Computed values

ZnSnAsP (I212121) by OFR2 => effective mass of electrons 0.04 m_e
SbCl5 (P2_1/c) by HSE06+D3(BJ) => effective mass of electrons 1.06 m_e
C6H4F8N2O6 (P-1) by rVV10 (remark: doubtful) => effective mass of electrons 7.55 m_e
YInGaScN4 (Pm) by r2SCAN meta-GGA => effective mass of electrons 0.35 m_e
RbAsS3 (Immm), on the lattice of CsAsS3 by M06-SX (remark: doubtful) => effective mass of electrons 1.70 m_e
zinc-blende GaN (F-43m) by r2SCAN meta-GGA => effective mass of electrons 0.17 m_e; vs experiment: electron mass = 0.15 m_e (zincblende, band edge)
Ta3NaLi2O9 (P-3m1) by TASK => effective mass of electrons 0.47 m_e
ordered Sc2Te0.5Se2.5 (C2), +2.4% uniaxial strain along [100] by HSE06 hybrid DFT (remark: doubtful) => effective mass of electrons 1.09 m_e
Zn2OCl2 (Fddd), +1.5% uniaxial strain along [001] by mTASK => effective mass of electrons 0.38 m_e
NaSrTiNbO6 (F-43m) by mBJ => effective mass of electrons 0.63 m_e
C6H16Al2Cl4N2 (P-1), at 1.5 GPa by rev-vdW-DF2 => effective mass of electrons 0.93 m_e
SrCaZr2O6 (P4/mmm) by r2SCAN meta-GGA => effective mass of electrons 0.52 m_e